At the HSE06 on r2SCAN+rVV10 geometries level, rutile TiO2 with 2 Sc for Ti and 2 F for O in 8 formula units (lowest arrangement found, stress-free, space group P1) (remark: not checked against measurements) shows a theoretical E<sub>gap</sub> of 3.90 eV. According to HSE06 on r2SCAN+rVV10 geometries, Y–Sc co-doped polar o-phase ZrO<sub>2</sub> (Pca2_1) with Y on 6.25% and Sc on 6.25% of cation sites, compensated by vacancies on 3.12% of O sites (stress-free, one quasi-random Zr28Y2Sc2O62 cell, uniform polarization reversal with oxygen crossing the cation planes, through Pbcm) (remark: a more distorted form of the stress-free polar phase is lower) has a theoretical E<sub>gap</sub> (at the transition state) of 4.71 eV. According to HSE06 on r2SCAN+rVV10 geometries, La,Ta-codoped polar orthorhombic ZrO<sub>2</sub> (Pca2₁) with 6.25% La and 6.25% Ta on the cation sites (stress-free, one quasi-random Zr28La2Ta2O64 cell) (remark: not checked against measurements) has a theoretical E<sub>gap</sub> (counting any defect levels) of 5.22 eV. At the optB86b-vdW level, a bilayer of α-In2Se3-type Ga2Se3 (fourfold side up) on α-In2Se3-type Ga2Se3 (fourfold side down) in AbBcA BaCcB stacking (sites lettered from the bottom, anions in capitals) (remark: not checked against measurements) shows a theoretical E<sub>gap</sub> of 0.74 eV. According to HSE06 on r2SCAN+rVV10 geometries, Sc,Ta-codoped polar orthorhombic HfO<sub>2</sub> (Pca2₁) with 12.5% Sc and 12.5% Ta on the cation sites (stress-free, one quasi-random Hf24Sc4Ta4O64 cell, lowest unconstrained path found for polarization reversal in 32 formula units) has a theoretical E<sub>gap</sub> (at the transition state) of 5.24 eV. At the DD-PBE0 on r2SCAN+rVV10 geometries level, rutile TiO<sub>2</sub> with 2 Al_Ti and 1 V_O per 16-f.u. cell (lowest arrangement found, (101) film strained 50% of the way to the lattice of RuO2, space group P1) (remark: not checked against measurements; the rutile cell can't hold a distortion that may lower it; for one orientation of the dopants) shows a theoretical E<sub>gap</sub> of 3.32 eV. At the DD-PBE0 on r2SCAN+rVV10 geometries level, a (001)-oriented TiO<sub>2</sub>/HfO<sub>2</sub> superlattice in the rutile structure (7 and 1 cation planes in turn, stress-free, space group Pmna) (remark: not checked against measurements) shows a theoretical E<sub>gap</sub> of 3.24 eV. At the HSE06 on r2SCAN+rVV10 geometries level, antipolar orthorhombic (Pbca) Hf0.5Zr0.5O2 with Ce on 18.8% of the cation sites (stress-free, one quasi-random Hf13Zr13Ce6O64 cell) (remark: not checked against measurements) shows a theoretical E<sub>gap</sub> (counting any defect levels) of 3.89 eV. According to optB86b-vdW, monolayer H-MoTe2 on a polar monolayer of α-In2Se3-type Ga2S3 (1×1 on 1×1 cells, the polar layer strained to fit, the polar layer's dipole towards H-MoTe2, which lies on its fourfold side) (remark: not checked against measurements) has a theoretical E<sub>gap</sub> of 1.17 eV. At the PBEsol level, wurtzite-structure AlN with 8.33% of its cation sites occupied by La ((0001) film at -3% biaxial strain, one quasi-random Al44La4N48 cell) (remark: the same calculation in HSE06 missed its lab check) shows a theoretical E<sub>gap</sub> (counting any defect levels) of 2.80 eV. At the LDA level, wurtzite AlN with Ca on 16.7% of the cation sites and Zr on 16.7% of the cation sites ((0001) film at -1% biaxial strain, one quasi-random Al32Ca8Zr8N48 cell) (remark: the same calculation in HSE06 missed its lab check) shows a theoretical E<sub>gap</sub> (counting any defect levels) of 1.56 eV. At the HSE06 on r2SCAN+rVV10 geometries level, cubic rocksalt (B1) GaN with 29.2% scandium substitution on the cation sublattice (stress-free, one quasi-random Ga34Sc14N48 cell) (remark: this method missed its lab check) shows a theoretical E<sub>gap</sub> (counting any defect levels) of 3.17 eV.